Calculated properties

gas-phase protolysis Pt(MeCp)(CH3)3 + CH3OH → Pt(CH3O)(MeCp)(CH3)2 + CH4 / ωB97X-D3(BJ) / activation entropy at 298 K and 1 bar relative to the separated reactants on the singlet surface: -175.3 J/(mol K) / ΔZPVE from the separated reactants to the singlet TS: -8.6 kJ/mol
gas-phase reaction Si(OCH3)3(CH2CH2CH3) + SiF(OSiH3)3 → SiF(OCH3)2(CH2CH2CH3) + Si(OCH3)(OSiH3)3, second reactant: a molecular model of a fluoride; surface modeled: silica / ωB97X-D3(BJ) / activation entropy at 298 K and 1 bar relative to the separated reactants on the singlet surface: -245.6 J/(mol K) / ΔZPVE from the separated reactants to the singlet TS: 8.3 kJ/mol
SiH2Cl2 + CH3CH(CH3)OH → SiH2ClOCH(CH3)2 + HCl (gas-phase protonolysis) / ωB97X-D3(BJ) / activation entropy at 298 K and 1 bar relative to the separated reactants on the singlet surface: -180.8 J/(mol K) / ΔZPVE from the separated reactants to the singlet TS: 0.0 kJ/mol
homogeneous gas reaction TiBr4 + CH3 → TiBr3 + CH3Br (abstraction route) / ωB97X-D3(BJ) / entropy change from separated reactants to the transition state on the doublet potential energy surface at 298 K and 1 bar: -104.7 J/(mol K) / zero-point energy of the doublet transition state relative to the separated reactants: 8.8 kJ/mol
the gas-phase protolysis Ir(EtCp)(chd) + HI → Ir(chd)I + EtCpH, EtCpH: 1-ethylcyclopentadiene, chd: 1,3-cyclohexadiene / ωB97X-D3(BJ) / activation entropy at 298 K and 1 bar relative to the separated reactants on the singlet surface: -153.3 J/(mol K) / ΔZPVE from the separated reactants to the singlet TS: 11.4 kJ/mol
gas-phase oxygen transfer Ru(tmm)(CO)2 + N2O → RuO(tmm)(CO)2 + N2, tmm: trimethylenemethane / ωB97X-D3(BJ) / Δ‡S at 298 K and 1 bar (triplet path, vs. separated reactants): -134.6 J/(mol K) / vibrational zero-point energy of the triplet transition state relative to that of the isolated reactants: -7.1 kJ/mol
gas-phase reaction HfCp2Cl2 + cyclo[NHSiH2NHSiH2] → Hf(NHSiH2NHSiH2Cl)Cp2Cl, second reactant: a molecular model of a silazane ring of two Si; surface modeled: silicon nitride / ωB97X-D3(BJ) (remark: a structure keeps a stray imaginary mode) / activation entropy at 298 K and 1 bar relative to the separated reactants on the singlet surface: -208.0 J/(mol K) / ΔZPVE from the separated reactants to the singlet TS: 10.1 kJ/mol
gas-phase reaction Hf(CH3)2Cp2 + SiH3NHSiH3 → Hf(N(SiH3)2)(CH3)Cp2 + CH4, second reactant: a molecular model of an imide bridge; surface modeled: silicon nitride / ωB97X-D3(BJ) / activation entropy at 298 K and 1 bar relative to the separated reactants on the singlet surface: -233.5 J/(mol K) / ΔZPVE from the separated reactants to the singlet TS: 6.3 kJ/mol
the gas-phase ligand exchange MoCl5 + Zn(C2H5)2 → Mo(C2H5)Cl4 + Zn(C2H5)Cl / ωB97X-D3(BJ) / entropy change from separated reactants to the transition state on the doublet potential energy surface at 298 K and 1 bar: -195.9 J/(mol K) / zero-point energy of the doublet transition state relative to the separated reactants: 1.9 kJ/mol
gas-phase oxidative addition Pt(CH3)2(cod) + NH3 → PtH(CH3)2(NH2)(cod), cod: 1,5-cyclooctadiene / ωB97X-D3(BJ) / activation entropy at 298 K and 1 bar relative to the separated reactants on the singlet surface: -149.7 J/(mol K) / ΔZPVE from the separated reactants to the singlet TS: -0.1 kJ/mol
the gas-phase silylation MoO2Cl2 + SiH2Cl2 → MoO2(SiHCl2)Cl + HCl / ωB97X-D3(BJ) / activation entropy at 298 K and 1 bar relative to the separated reactants on the singlet surface: -158.8 J/(mol K) / ΔZPVE from the separated reactants to the singlet TS: -6.2 kJ/mol
the gas-phase ligand exchange TiBr4 + SiH2I2 → TiBr3I + SiH2BrI / ωB97X-D3(BJ) / activation entropy at 298 K and 1 bar relative to the separated reactants on the singlet surface: -172.8 J/(mol K) / ΔZPVE from the separated reactants to the singlet TS: 2.3 kJ/mol
gas-phase oxidative addition Ru(C2H5)Cp(CO) + HCl → RuH(C2H5)CpCl(CO) / ωB97X-D3(BJ) / activation entropy at 298 K and 1 bar relative to the separated reactants on the singlet surface: -123.6 J/(mol K) / ΔZPVE from the separated reactants to the singlet TS: 4.7 kJ/mol
homogeneous gas reaction in which RhCl(PF3) oxidatively adds H2O to afford RhH(OH)Cl(PF3) / ωB97X-D3(BJ) / Δ‡S at 298 K and 1 bar (triplet path, vs. separated reactants): -120.9 J/(mol K) / vibrational zero-point energy of the triplet transition state relative to that of the isolated reactants: -6.5 kJ/mol
gas-phase oxidative addition Ru(cymene) + NH3 → RuH(cymene)(NH2), cymene: p-cymene / ωB97X-D3(BJ) (ωB97X-V for some structures) / activation entropy at 298 K and 1 bar relative to the separated reactants on the singlet surface: -170.2 J/(mol K) / ΔZPVE from the separated reactants to the singlet TS: -0.3 kJ/mol
gas-phase reaction Si(CH3)3(OCH3) + SiF(OSiH3)3 → SiF(CH3)3 + Si(OCH3)(OSiH3)3, second reactant: a molecular model of a fluoride; surface modeled: silica / ωB97X-D3(BJ) / activation entropy at 298 K and 1 bar relative to the separated reactants on the singlet surface: -225.2 J/(mol K) / ΔZPVE from the separated reactants to the singlet TS: 9.6 kJ/mol
gas-phase silylation TiCpCl3 + SiH4 → Ti(SiH3)CpCl2 + HCl / ωB97X-D3(BJ) / activation entropy at 298 K and 1 bar relative to the separated reactants on the singlet surface: -158.7 J/(mol K) / ΔZPVE from the separated reactants to the singlet TS: 0.8 kJ/mol
the gas-phase addition MoOCl4 + SiH2Cl2 → Mo(SiH2ClO)Cl5 / ωB97X-D3(BJ) / activation entropy at 298 K and 1 bar relative to the separated reactants on the singlet surface: -179.6 J/(mol K) / ΔZPVE from the separated reactants to the singlet TS: 3.8 kJ/mol
the gas-phase reaction Si(CH3)3(NHSi(CH3)3) + HOSiH2OSiH2OH → Si(CH3)3(OSiH2OSiH2OH) + Si(CH3)3(NH2), path: proton relay through the neighboring OH; second reactant: a molecular model of a pair of neighbouring silanols; surface modeled: silica / ωB97X-D3(BJ) / activation entropy at 298 K and 1 bar relative to the separated reactants on the singlet surface: -238.1 J/(mol K) / ΔZPVE from the separated reactants to the singlet TS: 11.4 kJ/mol
homogeneous gas-phase silylation step AlH(CH3)2 + Si2Cl6 → AlH(SiCl3)(CH3) + SiCl3CH3 / ωB97X-D3(BJ) / activation entropy at 298 K and 1 bar relative to the separated reactants on the singlet surface: -205.8 J/(mol K) / ΔZPVE from the separated reactants to the singlet TS: 9.1 kJ/mol
the gas-phase reaction SiCl3(CH2CH2CH3) + SiH(OSiH3)3 → Si(OSiH3)3(SiCl2(CH2CH2CH3)) + HCl, second reactant: a molecular model of a hydride; surface modeled: silica / ωB97X-D3(BJ) / activation entropy at 298 K and 1 bar relative to the separated reactants on the singlet surface: -200.4 J/(mol K) / ΔZPVE from the separated reactants to the singlet TS: -1.9 kJ/mol
the gas-phase reaction Hf(MeCp)2(CH3)2 + HOSiH2OSiH2OH → Hf(OSiH2OSiH2OH)(MeCp)(CH3)2 + MeCpH, second reactant: a molecular model of a pair of neighbouring silanols; surface modeled: silica; MeCpH: 1-methylcyclopentadiene / ωB97X-D3(BJ) (remark: another of the model's groups binds in the highest saddle, which may lie too low) / activation entropy at 298 K and 1 bar relative to the separated reactants on the singlet surface: -215.5 J/(mol K) / ΔZPVE from the separated reactants to the singlet TS: -10.2 kJ/mol
TaCl5 + CH3OH → Ta(CH3O)Cl4 + HCl (gas-phase protonolysis) / ωB97X-D3(BJ) / activation entropy at 298 K and 1 bar relative to the separated reactants on the singlet surface: -155.1 J/(mol K) / ΔZPVE from the separated reactants to the singlet TS: -8.7 kJ/mol
gas-phase reaction HfCl4 + Si(OCH3)(OSiH3)3 → Hf(CH3O)Cl3 + SiCl(OSiH3)3, second reactant: a molecular model of a methoxy group; surface modeled: silica / ωB97X-D3(BJ) (remark: another of the model's groups binds in the highest saddle, which may lie too low) / activation entropy at 298 K and 1 bar relative to the separated reactants on the singlet surface: -243.5 J/(mol K) / ΔZPVE from the separated reactants to the singlet TS: 8.1 kJ/mol
gas-phase reaction Ru(dmbd)(CO)2 + Si(NH2)(OSiH3)3 → RuH(NHSi(OSiH3)3)(dmbd)(CO)2, second reactant: a molecular model of an amino group on oxide; surface modeled: silicon oxynitride; dmbd: 2,3-dimethylbutadiene / ωB97X-D3(BJ) / activation entropy at 298 K and 1 bar relative to the separated reactants on the singlet surface: -234.1 J/(mol K) / ΔZPVE from the separated reactants to the singlet TS: -3.9 kJ/mol
gas-phase reaction HfCpCl3 + SiF(OSiH3)3 → HfCl3F + Si(OSiH3)3(cyclo[CHCHCHCHCH]), second reactant: a molecular model of a fluoride; surface modeled: silica / ωB97X-D3(BJ) / activation entropy at 298 K and 1 bar relative to the separated reactants on the singlet surface: -226.9 J/(mol K) / ΔZPVE from the separated reactants to the singlet TS: -0.7 kJ/mol
the gas-phase oxidative addition Rh(CH2CHCH2)(CO)2 + HCl → RhH(CH2CHCH2)Cl(CO)2 / ωB97X-D3(BJ) / activation entropy at 298 K and 1 bar relative to the separated reactants on the singlet surface: -144.3 J/(mol K) / ΔZPVE from the separated reactants to the singlet TS: 2.8 kJ/mol
gas-phase reaction HF + SiH(NH2)3 → H2 + SiF(NH2)3, second reactant: a molecular model of a hydride on nitride; surface modeled: silicon nitride / ωB97X-D3(BJ) / activation entropy at 298 K and 1 bar relative to the separated reactants on the singlet surface: -155.3 J/(mol K) / ΔZPVE from the separated reactants to the singlet TS: 2.8 kJ/mol
gas-phase protolysis Ir(EtCp)(chd) + HCOOH → Ir(HCOO)(chd) + EtCpH, EtCpH: 1-ethylcyclopentadiene, chd: 1,3-cyclohexadiene / ωB97X-D3(BJ) / activation entropy at 298 K and 1 bar relative to the separated reactants on the singlet surface: -174.1 J/(mol K) / ΔZPVE from the separated reactants to the singlet TS: -12.4 kJ/mol
the gas-phase abstraction NbF5 + SiH3 → NbF4 + SiH3F / ωB97X-D3(BJ) / entropy change from separated reactants to the transition state on the doublet potential energy surface at 298 K and 1 bar: -144.0 J/(mol K) / zero-point energy of the doublet transition state relative to the separated reactants: 7.6 kJ/mol
gas-phase reaction Hf(CH3)2Cp2 + cyclo[NHSiH2NHSiH2] → Hf(NHSiH2NHSiH2CH3)(CH3)Cp2, second reactant: a molecular model of a silazane ring of two Si; surface modeled: silicon nitride / ωB97X-D3(BJ) (remark: a structure keeps a stray imaginary mode) / activation entropy at 298 K and 1 bar relative to the separated reactants on the singlet surface: -219.3 J/(mol K) / ΔZPVE from the separated reactants to the singlet TS: 17.1 kJ/mol
protolytic cleavage of a ligand from TiI4 by CH3CH(CH3)OH yielding Ti(CH3CH(CH3)O)I3 and HI in the gas phase / ωB97X-D3(BJ) / activation entropy at 298 K and 1 bar relative to the separated reactants on the singlet surface: -165.2 J/(mol K) / ΔZPVE from the separated reactants to the singlet TS: -14.4 kJ/mol